Calculated properties

| Formula | System | Theory | Remark | Centroid of the O K-edge absorption (over 528 to 548 eV, with 1 eV broadening, calibrated to ZnO's measured peak, mean over 33 sites) [eV] | Centroid of the O K-edge absorption (over 528 to 548 eV, with 1 eV broadening, calibrated to ZnO's measured peak, lowest of 33 sites) [eV] | Centroid of the O K-edge absorption (over 528 to 548 eV, with 1 eV broadening, calibrated to ZnO's measured peak, highest of 33 sites) [eV] | Scatter (1σ) of the centroid of the O K-edge absorption (over 33 sites) [eV] | Centroid of the O K-edge absorption (over 528 to 548 eV, with 1 eV broadening, calibrated to ZnO's measured peak, mean over the 4 sites where it's bonded to 1 Ga and 1 Zn) [eV] | Centroid of the O K-edge absorption (over 528 to 548 eV, with 1 eV broadening, calibrated to ZnO's measured peak, mean over the 4 sites where it's bonded to 2 In) [eV] |
|---|---|---|---|---|---|---|---|---|---|
| a-InGaZnO4 (low density, 4.75 g/cc) | hydroxyl's O at interstitial H (charge +1) | LAK with a full core hole on r²SCAN geometries | such values missed their lab check; a learned potential made the glass; some sites aren't minima in HSE06; some sites include a lasting rearrangement of the glass | 539.20 | 538.58 | 539.73 | 0.29 | 539.25 | 539.00 |